DFT results

We ran PBEsol on orthorhombic AlFe2Ge (No. 42) (antiferromagnetic order between adjacent (010) planes) and found that its N(E) within ~0.4 eV of EF is 0.903 states/eV per atom, its highest spin moment of any atom is 0.001 μ_B and its total energy with respect to the ferromagnetically initialised solution is 0.17 meV per Fe atom.
We ran PET-OMat-S (machine-learned potential) on Cu2P2O7 (P21/c) and found that its bulk modulus K is 91 GPa.